DFT results

compound & space group & system & theory & remark & result \\
\hline
O interstitial in amorphous In$_{2}$O$_{3}$ & - & - & HSE06 (relaxed in HSE06) & a learned potential made the glass; not checked against measurements, and a related check on crystals missed & standard deviation of the (0/-2) charge transition level over sites 0.20 eV; standard deviation of the (-1/-2) charge transition level over sites 0.19 eV; standard deviation over sites of the (0/-2) transition level above the valence band maximum 0.25 eV \\
amorphous indium gallium zinc oxide with an atomic ratio of In:Ga:Zn = 4:1:1 & - & O atom (bonded to 3 In and 1 Zn; 3.58 Å from the defect) at interstitial H (charge +1; as a hydroxyl; nearest metals In at 2.5 Å, In at 2.6 Å, In at 2.6 Å, In at 2.7 Å and Ga at 2.8 Å) & DFT (r2SCAN) & such values missed their lab check; a learned potential made the glass & oxygen-17 quadrupolar coupling C_Q -1.83 MHz; quadrupolar asymmetry 0.29 \\
reaction cyclo[CH(SiI$_{3}$)CHCHCHCH]* → cyclo[CH(SiI$_{2}$)CHCHCHCH]* + I* on Mo/Si-terminated tetragonal MoSi$_{2}$(110) & - & - & rev-vdW-DF2 & not checked against measurements & ΔE of reaction with adsorbates at infinite separation -1.50 eV \\
O(2×2)/Ru(0001) surface with hcp-site O at 1/4 ML coverage & - & surface Ru atom (bonded to O and 9 Ru, and to O of the adsorbate; 1.1 Å below the adsorbate-free surface's top heavy atom) beside intact adsorbed Si(nPr)(OMe)3, coverage 0.57 per nm² & PBEsol ΔSCF on r2SCAN+rVV10 geometries & its lab check passed, but had no case like this & binding energy of the Ru 3d5/2 photoemission line (zero at the Fermi level, calibrated using one measured line) 280.17 eV; Ru 3d5/2 binding energy shift relative to the substrate peak 0.18 eV \\
uncovered, distorted (100) face of TaN in its cubic phase & - & C atom (bonded to 2 H, C and Al) of intact adsorbed AlEt3, coverage 0.65 per nm² & r2SCAN ΔSCF on r2SCAN+rVV10 geometries & not checked against measurements; the thin slab distorts; the surface is metastable, as it has a lower form; the slab is probably too thin, so it may be 0.4 eV off; the hole is probably overscreened in this small cell & core-level C 1s binding-energy shift (relative to C bonded to 2 H, C and Al in gaseous AlEt3, after adding the adsorbate-free surface's work function) -1.55 eV; final-state (screening) part of the C 1s shift (relative to C bonded to 2 H, C and Al in gaseous AlEt3, after adding the adsorbate-free surface's work function) -1.53 eV \\
N on O's site with added H near the interface of amorphous Al2O3 on amorphous InGaZn4O7 & - & 2.2 Å into the amorphous InGaZn4O7 from interface 1 & hybrid DFT (HSE06) & one site in one model; the passivant doesn't stay bonded at the defect; its depth differs with its charge; this method missed its lab check & Fermi-contact term A$_{iso}$ for N-14, atom of highest spin density, q = +5 48.3 MHz \\
Sb on Ru's site in amorphous Ru80P20 & - & mean over sites & RPBE on r2SCAN geometries & the same calculation in r2SCAN missed its lab check; a learned potential made the glass; some hops end in hardly any well; sites were chosen for an easy hop of the host's atom & excess activation energy of vacancy-mediated hopping over Ru's own (hop barrier difference less vacancy binding) -0.95 eV \\
the reaction RhF6* → RhF5* + F* on Al/Rh-terminated RhAl(110) precovered with 15.8 Rh per nm² & - & 1.01 nm² cell & harmonic transition-state theory on r2SCAN+rVV10//rev-vdW-DF2 & the same calculation in rev-vdW-DF2 missed its lab check on clean surfaces' barriers; the surface itself rearranges; may include the slab's own magnetism; the program warned about an electronic state; may be too fast, as any rise to the separated fragments isn't counted & log10 k$_{f}$(200 °C) in s⁻¹ 9.9; log10 k$_{f}$(300 °C) in s⁻¹ 10.4; log10 k$_{f}$(400 °C) in s⁻¹ 10.7 \\
wurtzite ZnO & P6$_{3}$mc, no. 186 & silver-on-zinc substitution paired with a lithium-on-zinc substitution (Ag$_{Zn}$–Li$_{Zn}$), charge 0, spin 1, about Cs symmetry, nucleus: O with 3 Zn at 2.01 to 2.02 Å and 1 Ag at 2.10 Å, 2.1 Å from the atom with the most spin & r2SCAN on HSE06 geometries & - & ¹⁷O quadrupole coupling constant -4.25 MHz; Voronoi atomic spin population ρ 0.286 electrons \\
a-GaZnO (Ga:Zn = 1:2) & - & O atom (neighbours Ga at 1.81 Å (which has 4 O), Ga at 1.83 Å (4 O), Zn at 2.01 Å (4 O)), defect-free, quenched sample 3 & r2SCAN ΔSCF & not checked against measurements; a learned potential made the glass & O 1s chemical shift in binding energy, referenced to the average of all O sites in the defect-free film 0.07 eV \\
OH-terminated α-cristobalite SiO$_{2}$(101) with 4.9 OH nm⁻² as single silanols & - & reaction O-TaCl2(OH)2* + H2O → O-TaCl(OH)3* + HCl (co-reactant's ligand exchange; following O-H* + TaCl5 → O-TaCl4* + HCl and then O-TaCl4* + H2O → O-TaCl3(OH)* + HCl and then O-TaCl3(OH)* + H2O → O-TaCl2(OH)2* + HCl; the grafted Ta is bonded to one O and one OH of the surface), 1.63 nm² cell & r2SCAN+rVV10 & - & Ta–O interatomic distance for the new bond in the product structure 1.91 Å \\
antiferrodistortive TiSrO$_{3}$ & - & gold-on-titanium substitution (Au$_{Ti}$), charge -2, spin 1/2, about C1 symmetry, nucleus: Sr with 11 O at 2.55 to 2.91 Å, 3.4 Å from the atom with the most spin & hybrid DFT (HSE06) & this charge is never the stable one; some of the distortion may be the host's own; the isotropic part lacks core polarization & isotropic ⁸⁷Sr hyperfine coupling constant 0.65 MHz; dipolar hyperfine coupling constant T of ⁸⁷Sr (A∥ = a$_{iso}$ + 2T) -0.02 MHz \\
protolytic elimination of C$_{2}$H$_{6}$ from ZnH(C$_{2}$H$_{5}$) + H$_{2}$ to form ZnH$_{2}$ in the gas phase & - & - & ωB97X-D3(BJ) & - & entropy of activation at 298 K with respect to the free reactants (singlet channel, 1 bar standard state) -105.0 J/(mol K); ΔE$_{ZPE}$ (singlet TS minus separated reactants) 6.8 kJ mol⁻¹ \\
hydroxylated monoclinic ZrO2(-111), with 4.5 bridging OH per nm² & - & reaction O-H* + TaCl5 → O-TaCl4* + HCl (first ligand exchange), 1.33 nm² cell & r2SCAN+rVV10 & a more strongly bound state lies off this path; the saddle covers only part of the step & ΔE$_{ZPE}$ of the intrinsic activation barrier (adsorbed state → TS) -0.05 eV \\
SiO$_{2}$-capped Si$_{0.5}$Ge$_{0.5}$(001) pseudomorphically strained to silicon & - & O atom (bonded to 2 Si at 1.62 Å with an angle of 148°; 2.4 Å from the defect's centre; 5.5 Å into the amorphous SiO2 from the other interface) at an O vacancy (charge 0; 4.5 Å into the amorphous SiO2 from the interface) in a stack & HSE06 ΔSCF & atoms' shifts narrowly missed their lab check; one small model of the interface; the alloy is an ordered stand-in & O 1s core-level shift with respect to the mean binding energy in the interior of a-SiO$_{2}$ without the defect -0.20 eV \\
alpha-Ge & - & tellurium at a substitutional site (Te$_{Ge}$), neutral, 1e20 defects/cm³, 300 K, relaxation-time approximation & HSE06 (partly with r2SCAN force constants) + T-matrix and Boltzmann transport & the same calculation in r2SCAN missed its lab check; from a small supercell, whose images affect the defect strongly; the force constants are rough & phonon frequency f_50 at 50% of the accumulated κ$_{ph}$ 0.98 THz; phonon mean free path ℓ at which the normalised accumulated κ is 50% 900 nm \\
bond-breaking step HCOOH* → CHOH* + oxygen adatom on molybdenum (110) with a preadsorbed CH$_{2}$CHCH$_{2}$ density of 2.7 nm⁻² & - & 1.12 nm² cell & RPBE//rev-vdW-DF2 & any barrier to entering the layer is left out & transition-state energy relative to the gas-phase reactant 0.07 eV \\
GaAs & F-43m, no. 216 & ordered Bi-for-As substitution (1 per 8 As sites), neutral Ga8As7Bi cell of symmetry F-43m, in tension along [111], other stresses relaxed & DFT (r2SCAN) & - & bond distance r_Ga–As (bond with the largest elongation, ε$_{tensile}$ = 12.5%) 2.825 Å; bond distance r_Ga–As (bond with the largest elongation, ε$_{tensile}$ = 15%) 2.966 Å; bond distance r_Ga–As (bond with the largest elongation, ε$_{tensile}$ = 16.2%) 3.033 Å; bond distance r_Ga–As (bond with the largest elongation, ε$_{tensile}$ = 17.5%) 3.228 Å \\
interstitial hydrogen near the interface between amorphous Y$_{2}$O$_{3}$ and the underlying amorphous SiO$_{2}$ & - & 2.0 Å into the amorphous SiO2 from interface 1, bonded to 1 O at charge +1, bonded to 1 Si at charge -1, Fermi level at the VBM of amorphous Y2O3, against H2 molecules & HISS & one site in one model; includes a wider rearrangement of the stack; not converged with the cell's size; not checked against measurements & E$_{f}$ (q = -1) 3.80 eV \\
diamond(111), with one H on each top C atom, after adsorbing 18.3 O per nm² & - & reaction H2O(g) → O(surface) + H2(g), 0.88 nm² cell & (RPA+rSE)@PBEsol//r2SCAN+rVV10 & r2SCAN+rVV10 missed its lab check on metals & avg. reaction energy, zero to current coverage 0.88 eV \\
the reaction Ni(acac)2(g) + 12 N2O(g) → Ni(s) + 6 CO2(g) + 4 CO(g) + 7 H2(g) + 12 N2(g) & - & acac: acetylacetonate & optB88-vdW//rev-vdW-DF2 & this method missed its lab check, putting depositions too far uphill & reaction energy (electronic) -21.99 eV; reaction Gibbs energy at 200 °C with all gaseous species at partial pressures of 1 bar -34.90 eV; reaction Gibbs energy at 300 °C with all gaseous species at partial pressures of 1 bar -37.13 eV; reaction Gibbs energy at 400 °C with all gaseous species at partial pressures of 1 bar -39.40 eV \\
monoclinic Ga$_{2}$O$_{3}$ & - & carbon-on-oxygen substitution paired with an oxygen vacancy defect (C$_{O}$–v$_{O}$), charge -1, spin 1/2, on the O site with 3 Ga at a mean 1.91 Å and the O site with 4 Ga at a mean 2.01 Å, about Cs symmetry, nucleus: Ga with 3 O at 1.86 to 1.89 Å, with the most spin & hybrid DFT (HSE06) & this charge is never the stable one; the isotropic part lacks core polarization & principal value of A(⁶⁹Ga) closest to zero 3107 MHz; gallium-69 hyperfine parameter along the principal axis of second-strongest coupling 3107 MHz; ⁶⁹Ga A-tensor eigenvalue of largest magnitude 3366 MHz \\
unmodified HfO$_{2}$(001) in the monoclinic phase & - & ordered monolayer of the alcohol C10H5F17O (R-OH → RO* + H*, R = 1H,1H,2H,2H-perfluorodecyl, H* on a surface anion), 1.9 molecules per nm², 1 per cell & rev-vdW-DF2 & this kind of calculation missed its lab check; the reference surface relaxed to a lower form & SAM thickness (uncoated surface's top atom to molecules' top atom, H atoms excluded) 8.1 Å \\
aqueous-phase scission of the indium–oxygen bond in InF$_{2}$(H$_{2}$O)-OIn(OH)$_{2}$(H$_{2}$O) (a molecular model for In$_{2}$O$_{3}$) by the F⁻ ion & - & 3 further explicit waters, etchant at 1 mol/L, a path on which the metal first binds the new group & ωB97M-V/SMD//B3LYP-D4 & this method missed its lab check; includes the metal's uptake of water; the metal may hold too few waters; forms with a further bridge, which can be much lower, were left out & G$_{rel}$ of the reactant complex (RC) at 25 °C, with the infinitely separated reactants set to zero -63.0 kJ mol⁻¹; ΔG of the product complex vs. separated reactants (25 °C) -42.1 kJ mol⁻¹ \\
SrF2(111) & - & reaction Sr* + F* + SiBr4(g) → SrBr* + SiFBr3(g) at a top Sr atom (originally bonded to 7 F), 1.29 nm² cell & r2SCAN+rVV10 & not checked against measurements & reaction energy for uptake of the ligand -0.86 eV \\
the second intermediate in the aqueous cleavage of the Si-Si bond of SiF-Si across the dimer of a nine-atom cage cut from Si(100) and capped with H (a cluster model of silicon) by water & - & 3 further explicit waters, in pure water, associative path; at this point: with the bond broken and a new group on the center & B3LYP-D4/C-PCM & - & r(Si–Si_leaving) 3.971 Å; Si–O distance to the incoming group 1.665 Å; angle between the newly bound group and the leaving group at the reaction center 51 degrees \\
ZrO$_{2}$/SiO$_{2}$ gate stack on Si(001) & - & O atom (bonded to 1 Si at 1.61 Å and 1 Zr at 2.05 Å with an angle of 95°; 2.1 Å from the defect's centre; 2.4 Å into the amorphous SiO2 from the SiO2/ZrO2 interface nearest the channel's upper face) at interstitial H (charge -1; 2.8 Å into the amorphous SiO2 from the Si/SiO2 interface at the channel's upper face) in a stack & HSE06 ΔSCF & atoms' shifts narrowly missed their lab check; one small model of the interface; atoms move off their sites & O 1s core-level shift relative to the mean binding energy inside the defect-free amorphous SiO$_{2}$ on the channel's upper face -2.26 eV \\
a-InZnO (In:Zn = 1:1) & - & Zn atom (neighbours O at 1.92, 1.96, 2.00 and 2.07 Å; nearest metal Zn at 2.81 Å), defect-free, quenched sample 5 & DFT (r2SCAN) & not checked against measurements; a learned potential made the glass & Zn 1s XPS binding energy shift (initial-state approximation) referenced to the mean of all Zn sites in the defect-free film -0.18 eV \\
non-crystalline MgSiO$_{3}$ & - & one Ne atom, at one cell's bottleneck, in a ring of 3 Mg, 3 Si and 6 O atoms, centred 1.63 Å from the nearest atom of the undisturbed glass, closest contact Ne to O 2.33 Å & PBE0-D3(BJ) on r2SCAN+rVV10 geometries & not checked against measurements; a learned potential made the glass; bonds of the glass change & overall permeation barrier along the optimal minimum-energy path (MEP) through the glass, referenced to the isolated gas species 1.72 eV; migration energy E$_{m}$ (deepest site to the peak of the lowest-barrier path across the glass) 1.50 eV \\
Fe on Ga's site near the interface of amorphous Al2O3 on amorphous InGa3Zn2O8 & - & 0.4 Å into the amorphous InGa3Zn2O8 from interface 1, at a site bonded to 4 O, Fermi level at the VBM of amorphous InGa3Zn2O8, against bcc Fe and α-Ga & DFT (r2SCAN) & one site in one model; includes a wider rearrangement of the stack; not converged with the cell's size; an unsure charge correction; not checked against measurements & E$_{f}$ (q = +3) -1.28 eV; E$_{f}$ (q = +2) -0.93 eV; E$_{f}$ (q = +1) -0.12 eV \\
pre-reaction complex of the gas-phase ligand exchange ScHCl$_{2}$ + BH$_{3}$ → ScH$_{2}$Cl + BH$_{2}$Cl & - & singlet & ωB97X-D3(BJ) & - & distance between the B and Cl atoms that become bonded in the reaction 3.92 Å; B-Cl Mayer bond order (bond formed by the reaction) 0.00 \\
V_O with added N near the a-Al$_{2}$O$_{3}$/a-In$_{3}$GaZn$_{2}$O$_{8}$ interface & - & 6.7 Å into the amorphous In3GaZn2O8 from interface 2 & DFT (r2SCAN) & one site in one model; a metastable level in HSE06; the glass itself may hold the carrier; the defect moves or rebonds away from this site; includes a wider rearrangement of the stack; the same calculation in HSE06 missed its lab check & (+3/+2) charge transition level above the VBM of amorphous In$_{3}$GaZn$_{2}$O$_{8}$ 0.49 eV \\